Calculated properties

1. (HXe)(CN) (R3m): the Bethe-Salpeter equation (on r²SCAN's bands) BSE binding energy of the lowest singlet exciton 1.535 eV, energy of the lowest singlet exciton relative to the lowest triplet 1273.3 meV, lowest bright exciton oscillator strength for optimally polarised light 32.1 per nm³, total oscillator strength of the lowest bright exciton 10.69 per nm³, energy spacing from the lowest singlet exciton (S1) to the first nondark one 0.000 meV, energy of the first bright exciton relative to the lowest singlet exciton 0.000 meV
2. rhombohedral Be4HgTe4S (R3m): DFT-HSE06 theoretical bandgap 1.8 eV
3. orthorhombic perovskite ScSmO3: DFT-r2SCAN (remark: 4f moments left out) net spin moment 0.0 Bohr magnetons per atom
4. trigonal Hf6CO (P-31c): DFT-r2SCAN λ⟨ω²⟩ (r2SCAN) 98 meV², logarithmic moment ω_log of the Eliashberg spectral function at the r2SCAN level 16.4 meV, μ₀H_c(0 K) 0 mT
5. cubic CoMn (Pm-3m): DFT-r2SCAN largest atomic magnetic moment 3.02 Bohr magnetons, magnetization 2.05 T, magnitude of the spin polarisation of the Fermi-level density of states 85 %, min(E_non-FM) − EFM 47.9 meV per magnetic atom
6. monoclinic AuPO4(11-1) (C2/c): DFT-r2SCAN ionization potential (IP) 7.9 eV
7. YCrWO6 (P312): a learned potential, harmonic, on a structure that the potential relaxed and DFT didn't lowest Γ-point optical phonon frequency from a machine-learned potential (negative if imaginary) 118 cm-1, highest Γ-point phonon frequency without LO-TO splitting (machine-learning potential) 815 cm-1, lowest vibrational wavenumber among modes that double the unit cell (machine-learned force field, negative when imaginary) 46 cm-1, MLIP minimum phonon frequency ω_min (negative if imaginary, otherwise 0) 0 cm-1, MLIP maximum phonon frequency 816 cm-1, MLIP-predicted mean phonon wavenumber 386 cm-1
8. cubic Zn4B6O13 (I-43m): DD-r²SCANH with spin-orbit coupling bandgap difference (lowest direct − fundamental, DD-r2SCANH) 0.18 eV
9. cubic Nb4BaK3O12 (Im-3m): r²SCAN, from the Fermi surface mean free-carrier plasma frequency ωpl 2.87 eV
10. LiBe5NOF12 (P1): HSE06+D3 theoretical min. direct gap 4.56 eV, ρ_calc 2.17 g/cc, formation energy with respect to competing phases 20 meV atom⁻¹
11. MnV5O12 (P1): r²SCAN+U net spin moment 0.4 Bohr magnetons per atom
12. cubic Ni2Gd2O7(110) (Fd-3m): DFT-r2SCAN γ_surf 1.4 J/m²